crystal  case  theory  remark  Hf-centred 5d character of the orbital holding the additional electron in the structurally relaxed anion [%]  Hf-centred 6s character of the orbital holding the additional electron in the structurally relaxed anion [%]  N-centred 2p character of the orbital holding the additional electron in the structurally relaxed anion [%]  excess-electron MO fraction outside the free atoms' occupied AO shells (optimized anion) [%]  r.m.s. radius of the attached electron's orbital in the geometry-optimised anion [Å]
gaseous Hf(NMe2)3(OSiH3)  name: tris(dimethylamido)(siloxo)hafnium  ωB97M-V//ωB97X-D3(BJ)  the ion is at best metastable  47  26  5  12  2.1